Simulation summary

Crystal  Symmetry  Theory  Result
RhPd₂Sb₄  C2/m, No. 12  r2SCAN  Rh 4d projected DOS at the Fermi level (states/eV per Rh atom) 0.39; Pd 4d projected DOS at the Fermi level (states/eV per Pd atom) 0.19; Sb 5s projected DOS at the Fermi level (states/eV per Sb atom) 0.044; Sb 5p projected DOS at the Fermi level (states/eV per Sb atom) 0.37
Th2AlH4  I4/mcm  r2SCAN  Th 6d projected DOS at the Fermi level (states/eV per Th atom) 0.33; Th 5f projected DOS at the Fermi level (states/eV per Th atom) 0.22; Al 3p projected DOS at the Fermi level (states/eV per Al atom) 0.25; H 1s projected DOS at the Fermi level (states/eV per H atom) 0.011